First-principles data

Calculations on V5Se2 (space group I4/mmm) with r²SCAN+rVV10 yield a density of 6.25 g/cm³, an energy relative to competing phases of 157 meV/atom, a cohesive energy of 4.75 eV atom⁻¹ and a density of states at the Fermi energy of 0.79 per eV per atom.
With DFT (r2SCAN), we obtain for ZrMo2O8 (space group C2/c) a density of 4.75 g/cm³, an energy relative to competing phases of -9 meV/atom and a cohesive energy of 6.14 eV atom⁻¹. As measured, ZrMo2O8 (C2/c) has a density of 4.771 g/cm³ (monoclinic, powder, X-ray density, X-ray diffraction).
With DFT (r2SCAN), we obtain for AcAu3Si (space group I4mm) a density of 12.82 g/cm³, an energy relative to competing phases of -29 meV/atom, a cohesive energy of 4.38 eV atom⁻¹ and a density of states at the Fermi energy of 0.45 per eV per atom.
Calculations on PdAg8Ge7Si8P24 (space group Cm) with DFT (r2SCAN) yield a density of 4.23 g/cm³, an energy relative to competing phases of 49 meV/atom, a cohesive energy of 3.68 eV atom⁻¹ and a density of states at the Fermi energy of 0.15 per eV per atom.
Calculations on sinoite (Si2ON2) with DFT (r2SCAN) yield a density of 2.80 g/cm³, an energy relative to competing phases of -26 meV/atom and a cohesive energy of 6.18 eV atom⁻¹. In experiments on it, the density is 2.81 g/cm³ (orthorhombic, theoretical (full) density).
With DFT (r2SCAN), we obtain for Mo3B4 (space group Immm) a density of 8.18 g/cm³, an energy relative to competing phases of 61 meV/atom, a cohesive energy of 6.38 eV atom⁻¹ and a density of states at the Fermi energy of 0.42 per eV per atom.
With DFT (r2SCAN), we obtain for Co3Ge5Si (space group C2/m) a density of 6.46 g/cm³, an energy relative to competing phases of 209 meV/atom, a cohesive energy of 4.19 eV atom⁻¹ and a density of states at the Fermi energy of 0.30 per eV per atom.
Calculations on Ba4Pt (space group P2/m) with DFT (r2SCAN) yield a density of 4.55 g/cm³, an energy relative to competing phases of -8 meV/atom, a cohesive energy of 3.23 eV atom⁻¹ and a density of states at the Fermi energy of 0.51 per eV per atom.
With DFT (r2SCAN), we obtain for Gd6MnPo2 (space group P-62m) a density of 8.70 g/cm³, an energy relative to competing phases of -25 meV/atom, a cohesive energy of 4.12 eV atom⁻¹ and a density of states at the Fermi energy of 0.75 per eV per atom.
With DFT (r2SCAN), we obtain for Sm3AlO6 (space group R-3) a density of 6.82 g/cm³ and an energy relative to competing phases of 100 meV/atom.
With DFT (r2SCAN), we obtain for HoPdAl (space group P-62m) a density of 8.48 g/cm³, an energy relative to competing phases of 14 meV/atom and a density of states at the Fermi energy of 0.62 per eV per atom.
Calculations on Y3Pd12Bi (space group P4/mmm) with DFT (r2SCAN) yield a density of 10.58 g/cm³, an energy relative to competing phases of 1 meV/atom, a cohesive energy of 4.71 eV atom⁻¹ and a density of states at the Fermi energy of 0.29 per eV per atom.
With r²SCAN+rVV10, we obtain for Sb2AsSe2 (space group C2/m) a density of 5.01 g/cm³, an energy relative to competing phases of 154 meV/atom, a cohesive energy of 2.86 eV atom⁻¹ and a density of states at the Fermi energy of 0.27 per eV per atom.
With r²SCAN+rVV10, we obtain for YZnAsO (space group P4/nmm) a density of 5.99 g/cm³, an energy relative to competing phases of -39 meV/atom and a cohesive energy of 5.04 eV atom⁻¹.
With DFT (r2SCAN), we obtain for MgFe7Co24 (space group Pm-3m) a density of 8.48 g/cm³, an energy relative to competing phases of 116 meV/atom, a cohesive energy of 4.60 eV atom⁻¹ and a density of states at the Fermi energy of 0.54 per eV per atom.
Calculations on Ba3MgO (space group Pm-3m) with r²SCAN+rVV10 yield a density of 4.35 g/cm³, an energy relative to competing phases of 51 meV/atom, a cohesive energy of 3.43 eV atom⁻¹ and a density of states at the Fermi energy of 0.45 per eV per atom.